{"compound": "a 5-atom Bi cluster on hydroxylated monoclinic HfO2(-111), with 2.3 terminal OH and 2.3 bridging OH per nm²", "system": "lowest flat-lying form", "method": "r2SCAN+rVV10", "remark": "the flat form isn't level", "smallest Bi-Bi separation within the cluster [angstrom]": 2.82, "nearest-neighbor distance to a surface O atom [angstrom]": 2.39, "sum of the Bader charges of the cluster atoms [e]": 0.28, "Hirshfeld net spin population N↑ − N↓ of the cluster [Bohr magnetons]": 0.9, "cluster adhesion energy referenced to the unrelaxed gas-phase cluster in its supported shape (positive means bound) [eV]": 2.17}